Calculated properties

At the G₀W₀@r2SCAN level, monoclinic Mg₂BeSi₃N₆ (space group Cc, monoclinic) shows a computed Eg,dir − Eg (G0W0, no excitonic effects) of 0.00 eV.